First-principles data

1. Ni3Te2 (P2_1/m), (010)-oriented surface, 5.6 Å slab: PBEsol avg. NN distance r_NN 2.395 Å, vertical distance between the film's topmost and bottommost nuclei 4.309 Å, shortest nearest-neighbor distance 2.316 Å
2. MnBi (P63/mmc), (10-10) surface, 14.9 Å film: PBE avg. NN distance r_NN 2.831 Å, vertical distance between the film's topmost and bottommost nuclei 13.67 Å, shortest nearest-neighbor distance 2.755 Å
3. orthorhombic GeSe, ultrathin sheet, thickness 1 layer: rev-vdW-DF2 avg. NN distance r_NN 2.544 Å, thickness between the outermost atoms 2.586 Å, cell length a 3.953 Å, cell parameter along the b axis 4.255 Å
4. SrPd2As2 (I4/mmm), (100) surface, 4.4 Å film: r²SCAN avg. NN distance r_NN 2.567 Å, vertical distance between the film's topmost and bottommost nuclei 2.463 Å, shortest nearest-neighbor distance 2.462 Å
5. AlB2 (P6/mmm), (11-20)-oriented surface, 6.0 Å slab: PBEsol avg. NN distance r_NN 1.904 Å, vertical distance between the film's topmost and bottommost nuclei 4.891 Å, shortest nearest-neighbor distance 1.660 Å
6. MnCoSi (Pnma), (100)-oriented surface, 11.2 Å slab: PBEsol avg. NN distance r_NN 2.286 Å, vertical distance between the film's topmost and bottommost nuclei 10.54 Å, shortest nearest-neighbor distance 2.162 Å
7. NiSi, (001) film, about 8 Å thick, with Ge for the outermost Si: PBE avg. NN distance r_NN 2.297 Å, thickness between the outermost atoms 7.721 Å, minimum distance d_min from a substitution site to any atom in the rest of the slab 2.396 Å
8. Y2AlSi2 (Immm), (100) surface, 6.1 Å film: PBEsol avg. NN distance r_NN 2.666 Å, vertical distance between the film's topmost and bottommost nuclei 4.091 Å, shortest nearest-neighbor distance 2.400 Å
9. HfO2 (P4_2/nmc), (100)-oriented surface, 14.4 Å slab: PBE avg. NN distance r_NN 2.052 Å, vertical distance between the film's topmost and bottommost nuclei 13.21 Å, shortest nearest-neighbor distance 2.017 Å
10. monoclinic Cu2SnS3, (010)-oriented surface, 5.7 Å slab: PBEsol avg. NN distance r_NN 2.276 Å, vertical distance between the film's topmost and bottommost nuclei 4.194 Å, shortest nearest-neighbor distance 2.228 Å
11. GaAl2Sb3 (P3m1), (11-20)-oriented surface, 6.5 Å slab: r²SCAN avg. NN distance r_NN 2.659 Å, vertical distance between the film's topmost and bottommost nuclei 4.883 Å, shortest nearest-neighbor distance 2.640 Å
12. Co (Fm-3m), (111)-oriented surface, 6.1 Å slab: PBE avg. NN distance r_NN 2.469 Å, vertical distance between the film's topmost and bottommost nuclei 4.010 Å, shortest nearest-neighbor distance 2.469 Å